Computed values

r²SCAN gives the (101̄4) face of BaSrBiSbO₆ (R3, No. 146) a surface energy σ of 0.8 J/m^2.